First-principles data

When a (100) slab of Sc₅WRu₆ [Cmmm, #65] (Sc₅WRu₆ termination above Sc₅WRu₆) is calculated with r2SCAN meta-GGA, the E_surf is 2.28 J/m2.

When the (10-1) surface of BaNbF7 [P21/m] (ending in F over 2 F, F, Nb, Ba and 2 F) is calculated with r2SCAN meta-GGA, the E_surf is 0.38 J/m2.

When a (100) slab of Sc₃RuC₄ [C2/m, #12] (Sc termination above 2 C) is calculated with r2SCAN meta-GGA, the E_surf is 1.92 J/m2.

When a (001) slab of ZnScRhO₄ [Imma, #74] (half a plane of Rh₂O₄ termination above Zn) is calculated with r2SCAN meta-GGA, the E_surf is 2.16 J/m2.

We ran r2SCAN meta-GGA on a (11̄0) slab of Eu₈In₃ [P1̄, #2] (Eu termination above Eu₃In₂) and found that its E_surf is 0.64 J/m2.

We ran r2SCAN meta-GGA on the (100) surface of SrPdGe3 [I4mm] (ending in SrPdGe3 over SrPdGe3) and found that its E_surf is 0.76 J/m2.

We ran r2SCAN meta-GGA on the (110) surface of IrO2 [P42/mnm] (ending in O over Ir2O2) and found that its E_surf is 1.78 J/m2.

We ran r2SCAN meta-GGA on a (001) slab of NbMnP [Pnma, #62] (Nb termination above P) and found that its E_surf is 2.29 J/m2.

When the (0001) surface of SrCaCu2As2 [P-3m1] (ending in half a plane of Ca over CuAs) is calculated with r2SCAN meta-GGA (remark: The ionisation energy lies outside the usual range, so it may be wrong), the E_surf is 1.09 J/m2.

As measured, BaF2 (Fm-3m) has a surface energy of 0.28 J/m² (experimental). When a (331) slab of frankdicksonite (BaF₂) (F termination above Ba) is calculated with r2SCAN meta-GGA, the E_surf is 0.45 J/m2.

We ran r2SCAN+rVV10 on a (010) slab of Cs₂Te₂ [Pbam, #55] (Cs termination above Te) and found that its E_surf is 0.22 J/m2.

We ran r2SCAN meta-GGA on a (101̄0) slab of NiAs-type CoSe (Se termination above 2 Co) and found that its E_surf is 0.72 J/m2.

When a (110) slab of gamma-Ca₂GeO₄ (GeO termination above 2 O and O) is calculated with r2SCAN meta-GGA, the E_surf is 1.38 J/m2.

We ran r2SCAN+rVV10 on a (010) slab of C₁₂H₈Br₂FeN₄ [Pnnm, #58] (N termination above H) and found that its E_surf is 0.15 J/m2.

When the (103) surface of LaFe2Ge2 [I4/mmm] (ending in Fe over Ge) is calculated with r2SCAN meta-GGA, the E_surf is 1.07 J/m2.

When a (101̄4) slab of ilmenite-type ZnTiO₃ (O termination above 2 O) is calculated with r2SCAN meta-GGA, the E_surf is 0.93 J/m2.

We ran r2SCAN+U+rVV10 on the (121) surface of In2Cr3F8 [P-1] (ending in 4 F over InCr) and found that its E_surf is 0.27 J/m2.

When the (110) surface of MnAl2O4 spinel [Fd-3m] (ending in half a plane of Al over O) is calculated with r2SCAN+U, the E_surf is 2.13 J/m2.

We ran r2SCAN meta-GGA on the (100) surface of Ta5As4 [I4/m] (ending in As over Ta) and found that its E_surf is 1.57 J/m2.

We ran r2SCAN meta-GGA on the (100) surface of W2FeB2 [P4/mbm] (ending in half a plane of Fe over B) and found that its E_surf is 3.35 J/m2.

We ran r2SCAN meta-GGA on a (112) slab of Fe₂MnGa [I4/mmm, #139] (Fe₂MnGa termination above Fe₂MnGa) and found that its E_surf is 1.67 J/m2.

We ran r2SCAN meta-GGA on a (110) slab of Ta₂MoO₆ [C2/m, #12] (O termination above O and Ta) and found that its E_surf is 1.04 J/m2.

We ran r2SCAN meta-GGA on a (110) slab of Cr₃Ga [Pm3̄n, #223] (half a plane of Ga termination above 2 Cr) and found that its E_surf is 1.88 J/m2.

When a (100) slab of TbFeO₃ [Pnma, #62] (2 O termination above Tb) is calculated with r2SCAN+U, the E_surf is 1.39 J/m2.